DFT results

Hf2Ge (I4/mcm), Al substituting for Ge, 1 in 8 by HSE06 → density of electronic states g(E) within roughly 0.4 eV on either side of the Fermi level 0.344 states/eV per atom
NaLuSe2 (R-3m), (11-20) surface, 8.0 Å film by TASK → conduction band minimum below the vacuum level 1.7 eV